amorphous InGaZnO4 generated with a cooling rate of 3 K/ps, O atom (bonded to 3 In and 1 Zn at 1.97 to 2.22 Å), quenched sample no. 7, free of defects
functional: r2SCAN with semicore states
remark: such values missed their lab check; a learned potential made the glass
¹⁷O C_Q: 1.70 MHz